Compound  Space group  Case  Theory  Remark  Result
gas-phase reaction WF6 + Si(OH)3(Si(OH)3) → W(Si(OH)3)F5 + SiF(OH)3  -  second reactant: a molecular model of an oxygen vacancy, which is an Si-Si bond; surface modeled: silica  PW6B95-D3(BJ) on a saddle from the learned potential OrbMol-v2  not checked against measurements; DFT didn't confirm this saddle  saddle-point electronic energy on the singlet PES relative to the reactant asymptote 96.3 kJ/mol
crystalline GaAlAs2 (P-4m2) with 6.8×10²⁰ cm⁻³ of Cd impurities at 6.25% Ga-site occupancy  -  ordered alloy, periodically repeated neutral dopants, lattice constants fixed at the undoped r2SCAN values, no SOC  LAK on r2SCAN geometries  the same calculation in HSE06 missed its lab check  calculated hole-induced band gap change in the pristine host (jellium model, equal carrier density) 0.009 eV; blue shift of the absorption edge of the undoped host at the same hole concentration in jellium 0.226 eV; optical effective mass of the undoped host with the same number of holes in a jellium background 0.500 m₀; unscreened plasma frequency ħω_p (undoped host, same hole density, compensating jellium) 1.37 eV
Nb  Im-3m, cubic  vacancy-assisted La migration, Nb-site substitutional–vacancy pair, vacancy also on the Nb site  r2SCAN  -  QTAIM charge of La in the ground-state configuration 0.47 e; magnetic moment of the lanthanum atom in the minimum-energy configuration 0 μ_B; relaxation volume Ω_rel of the lowest-energy state 1.0 Å³; closest La-Nb contact in the lowest-energy structure 2.83 Å
Ti2CN  I41/amd  Ca migration by the vacancy mechanism, an ordered alloy, on Ti's site, paired with a vacancy of Ti  PBEsol on r2SCAN geometries  the same calculation in r2SCAN missed its lab check  E_a for diffusion at constant c_v 4.49 eV